Calculated properties

PBEsol run on cubic Y3AlN (#221) finished: enthalpy of formation = -1.02 eV per atom